Calculated properties

r²SCAN predicts that BiZrO$_4$ in Cmmm has an elastic shear modulus of 72.2 GPa, a tensile modulus of 189 GPa, a ν of 0.31, a theoretical density of 7.16 g/cc, a K of 161 GPa and a universal anisotropic index of 2.3.

r²SCAN+U predicts that CsMn(CO3)2 in P-1 has a m$_e$* (DOS) of 12 m_e, a CB effective density of states at 300 K of 1.1e+21 cm⁻³, an E(next same-spin CB) − E(lowest CB) of 2.13 eV, a hole mass of 12 m_e, a hole density-of-states effective mass of 12 m_e and a valence band effective density of states N$_v$ at 300 K of 1e+21 cm⁻³.

r²SCAN+U predicts that Co$_6$OF$_{11}$ in P1 has a mean Bader charge on cobalt atoms of 1.59 e, a mean Bader charge on oxygen atoms of -1.05 e and a mean Bader charge on fluorine atoms of -0.77 e.

r²SCAN predicts that CeY2PuO8 in Pmmm has a total magnetic moment per atom of 0.00 μB per atom.

r²SCAN + spin-orbit coupling predicts that AgSbSBr$_2$ in Cmcm has a band gap E$_g$ including spin-orbit coupling (r2SCAN) of 0.51 eV.

r²SCAN predicts that Zr$_2$Ni$_6$Al in P$\bar{3}$m1 has an elastic shear modulus of 45.4 GPa, a tensile modulus of 126 GPa, a ν of 0.38, a theoretical density of 7.79 g/cc, a K of 178 GPa and a universal anisotropic index of 4.6.

r²SCAN predicts that Ta$_2$FeGa$_3$ in P6$_3$/mmc has a shortest Fe–Ga bond length of 2.48 Å and a shortest Ta–Ga bond length of 2.90 Å.

r²SCAN gives ZrRhPdIn in F-43m a D(E$_F$) of 0.65 per eV per atom.